Simulation summary

HfTi4Ir5 (space group P4/mmm) by r2SCAN → states at Fermi level with spin-orbit coupling 0.74 per eV per atom, cohesive energy with spin-orbit coupling 6.59 eV/atom
Ti6Pd5Au (space group Immm) by r2SCAN → states at Fermi level with spin-orbit coupling 0.77 per eV per atom
Pd3Pt12Ga (space group P4/mmm) by r2SCAN → states at Fermi level with spin-orbit coupling 1.38 per eV per atom
CaYPt2Ga2 (space group P-3m1) by r2SCAN → states at Fermi level with spin-orbit coupling 0.50 per eV per atom
CaIrAl2 (space group Cmcm) by r2SCAN → states at Fermi level with spin-orbit coupling 0.43 per eV per atom, cohesive energy with spin-orbit coupling 4.67 eV/atom
PdPtSi2 (space group P2_1/m) by r2SCAN → states at Fermi level with spin-orbit coupling 0.24 per eV per atom
VWFe (space group P4/nmm) by r2SCAN → states at Fermi level with spin-orbit coupling 0.45 per eV per atom, cohesive energy with spin-orbit coupling 5.66 eV/atom
MgPt6Ga (space group P4/mmm) by r2SCAN → states at Fermi level with spin-orbit coupling 0.74 per eV per atom